Calculated properties

amorphous SiO2 with 4.1×10¹⁴ OH/cm², reaction O-H* + RuO4 → O-RuO3(OH)* at a full inhibitor layer of butyl(dimethylamino)dimethylsilane (bound by SiMe2(nBu)(NMe2) + H* → SiC6H15* + C2H7N; 2.1 per nm²), less one molecule per cell,, A = 1.45 nm², P = 10 Pa / transition-state theory on optB88-vdW//r2SCAN+rVV10 (remark: not checked against measurements; one patch of a glass that a learned potential made; the slab has a lower form; with estimated vibrations) / log10 of the rate constant of the reaction from the adsorbed state in s⁻¹ (250 °C) -2.1
a-Si3N4 with an areal density of 4.3 per nm² for NH2 and 4.3 per nm² for NH, reaction N-H* + Ru(tmm)(CO)3 → N-Ru(CO)3(tmm·H)* (Ru(tmm)(CO)3 = tricarbonyl(trimethylenemethane)ruthenium) at a full inhibitor layer of methanesulfonic acid (bound by MeSO3H + NH2* → CH3SO3* + NH3; 3.4 per nm²), less one molecule per cell,, A = 1.16 nm², P = 10 Pa / transition-state theory on optB88-vdW//r2SCAN+rVV10 (remark: not checked against measurements; its edge-sharing tetrahedra may be unusually reactive; one patch of a glass that a learned potential made; the slab has a lower form; with estimated vibrations) / log10 of the rate constant of the reaction from the adsorbed state in s⁻¹ (250 °C) -5.3